- ordered In0.6Ga0.4As in R3m, #160, biaxially strained by -1.5% in the (0001) plane: DFT-r2SCAN cell volume per atom 25.6 Å^3/atom
- TaZn7 in Fm-3m, #225: DFT (LDA) cell volume per atom 13.7 Å^3/atom
- SrZrCu2Zn2 in P-3m1, #164: DFT (LDA) ΔEf -0.21 eV per atom
- PdNiGeSi in Pmn21, #31: DFT-PBEsol GH 65.74 GPa, Hill Young's modulus EH 173.6 GPa, Poisson's ratio from the Hill-averaged bulk and shear moduli 0.320, polycrystalline longitudinal sound velocity 5.592 km/s, isotropic aggregate VS 2.876 km/s, Debye temperature ΘD from the average sound velocity 398.9 K
- K4TeSe in P4/mmm: DFT-PBEsol GH 7.70 GPa, Hill Young's modulus EH 19.85 GPa, single-crystal elastic constant C11 25.52 GPa, single-crystal elastic constant C12 11.14 GPa, single-crystal elastic constant C13 9.98 GPa
- chalcopyrite silver indium sulfide in I-42d, #122, +4.5% shear deformation between [100] and [001]: DFT-r2SCAN (remark: without LO-TO splitting) ω_max(Γ) 324 cm⁻¹
- W4C2SiGe in P-6m2: DFT (LDA) density of electronic states g(E) within roughly 0.2 eV on either side of the Fermi level 0.482 states/eV per atom
- ordered Mg0.8Zn0.2Se in R3m, #160, at 3 GPa: DFT-r2SCAN static dielectric constant κ 6.9
- BaIr2BAs in I4mm, #107: DFT-HSE06 (remark: without LO-TO splitting) ω_max(Γ) 481 cm⁻¹
- YScAg4 in C2/m, +1.5% biaxial strain in the (010) plane: DFT-PBEsol (remark: without LO-TO splitting) ω_max(Γ) 219 cm⁻¹
- SrPtCu4 in P-6m2, #187: DFT-r2SCAN lattice constant a 5.238 Å, c-axis lattice parameter 4.099 Å, density ρ 9.152 g/cm³, mean NN distance 2.614 Å
- Y3Sc2Ga2N7 in R-3m, #166: PET-MAD-S 1.6 (machine-learned potential) cell volume per atom 12.1 Å^3/atom